First-principles data

formula, case, functional, remark, Bader effective charge of chlorine in the ground state [e], Bader charge of Cl with the core hole (hole charge included) [e], adsorbate Bader electron gain in the core-hole state (overstates charge transfer)
fluorinated (001)-oriented m-HfO₂ slab with 7.6 bridge-bonded F atoms per nm², "Cl atom (bonded to Mo, and to Hf of the surface) of intact adsorbed MoO2Cl2, adsorbate coverage of 0.95 per nm²", r2SCAN on r2SCAN+rVV10 geometries, "one of several forms of this termination; the surface is metastable, as it has a lower form; partly dissociated, with a bond stretched by over 18%", -0.60, 0.07, 0.21